Computed values

We ran PBEsol on HSE06 geometries on a substitutional Mg impurity at the Ti site (Mg_{Ti}) in anatase titanium dioxide (I41/amd, no. 141) (charge -1, spin 1/2, about C2v symmetry, nucleus: O with 3 Ti at 1.93 to 1.99 Å, 2.71 Å from the atom with the most spin, mean of 4 alike) (remark: this charge is never the stable one) and found that its isotropic ¹⁷O hyperfine coupling a is -7.40 MHz, its axial ¹⁷O hyperfine coupling b (A∥ = a + 2b) is -10.1 MHz, its quadrupole coupling eQVzz/h of ¹⁷O is -1.09 MHz and its net spin on the atom (in its Voronoi cell) is 0.064 electrons.
When the reaction cyclo[CH2CH2CH2CH2CH]* → cyclo[CH2CH2CH2CHCH]* + H* on Al-terminated γ-TiAl(110) is calculated with rev-vdW-DF2 (remark: this method missed its lab check), the activation barrier from the adsorbed reactant is 0.82 eV.